Calculated properties

Calculations on an O vacancy near the interface of amorphous SiO2 on amorphous InGaZnO4 (1.2 Å into the amorphous InGaZnO4 from interface 2, at a site bonded to 3 In) with DFT-HSE06 (remark: one site in one model; the glass itself may hold the carrier; includes a wider rearrangement of the stack; not converged with the cell's size; a lower structure may be missing; this method missed its lab check) yield a (+2/0) charge transition level above the VBM of amorphous InGaZnO₄ of 2.13 eV, an E_C − E_t (+2/0, a-InGaZnO₄) of 0.50 eV, a (+2/0) charge transition level above the VBM of amorphous SiO₂ of 3.29 eV and an E_C − E_t (+2/0, a-SiO₂) of 4.18 eV.
Calculations on interstitial O atom in the vicinity of the a-Al₂O₃/a-InGaZnO₄ interface (1.5 Å inside a-InGaZnO₄ from interface 1, coordinated by 1 O (q = +2) or by 1 Al and 1 Ga (q = -2)) with DFT-r2SCAN (remark: one site in one model; a metastable level in HSE06; the glass itself may hold the carrier; includes a wider rearrangement of the stack; not converged with the cell's size; its depth differs with its charge; the same calculation in HSE06 missed its lab check) yield a (0/-1) charge transition level above the VBM of amorphous InGaZnO₄ of 1.27 eV.
Calculations on oxygen vacancy with incorporated fluorine near the interface between amorphous HfO₂ and the amorphous InGaZnO₄ beneath it (in the amorphous InGaZnO₄, 1.0 Å away from interface 1) with DFT-r2SCAN (remark: one site in one model; one charge is only metastable; the glass itself may hold the carrier; includes a wider rearrangement of the stack; the same calculation in HSE06 missed its lab check) yield a (0/-1) charge transition level above the VBM of amorphous InGaZnO₄ of 1.86 eV.